At the PBE+D3 level, carbon dioxide (CO2) (Ima2, No. 46) (remark: doubtful: it includes the strain energy of another functional's geometry) shows an energy of formation of -0.9 eV/atom.